First-principles data

Q: What does r2SCAN+rVV10 give for a Si dangling bond (backed by two C and one N) near the interface of nitrided SiO2 on 4H-SiC(11-20) (0.6 Å into the 4H-SiC from interface 1, total charge 0, reaction: Si• + HCl → Si-Cl + H) (remark: one path at one site in one model; the products have a lower arrangement; not checked against measurements)?
A: The final-state energy, EFS, with the bare neutral dangling bond and HCl in the gas phase as the energy zero is 0.01 eV.